Calculated properties

Ba2SrV2O8 in R-3m was studied in DFT-PBEsol, where its elastic Debye temperature equals 345.4 K.
the strontium palladium oxide SrPdO3 in P6322, no. 182 was studied in AM05, where its calculated band gap equals 1.59 eV.
Within DFT-PBEsol, the magnesium indium aluminum oxide MgInAlO4 in R3m, no. 160 (ε_[0001] = +2%, uniaxial) is found to have a volume of 11.3 Å³/atom.
Within DFT-HSE06, the cadmium molybdenum fluoride CdMoF6 in R-3, no. 148 (in the ZnMoF6 lattice) is found to have a largest spin moment on one atom of 1.278 μB.
the cesium lithium zirconium fluoride CsLiZrF6 in P312, no. 149 was studied in r2SCAN+rVV10, where its formation energy equals -3.69 eV/atom.
Pb5HgS6 in P-3m1 was studied in HSE12, where its calculated band gap equals 1.14 eV.
Within DFT-r2SCAN, PbSrBa2Te3S in Pm, no. 6 is found to have a formation energy of -1.74 eV/atom.
Within DFT-r2SCAN, the barium zirconium niobium oxide Ba2ZrNbO6 in Fm-3m, no. 225 (at a pressure of 4 GPa) is found to have an electron-phonon coupling constant λ of 0.181 and an electrons' mean free path at 300 K of 15.15 nm.
Ru2Ni2SrBaGe4 in C222, no. 21 (in the BaCaNi2Ru2Ge4 lattice) was studied in MACE-MPA-0 (machine-learned potential) (remark: without LO-TO splitting), where its highest zone-center phonon equals 243 cm-1.
BaAu2As2 in P21/m was studied in DFT-r2SCAN, where its calculated band gap equals 0.00 eV.
MgScIrPt in P4mm was studied in rSCAN, where its formation energy equals -0.97 eV/atom.
Within SevenNet-0 (machine-learned potential), NbRhPtCu in I-4m2 is found to have a lowest optical phonon at the zone centre (negative if imaginary) of 83.49 cm⁻¹.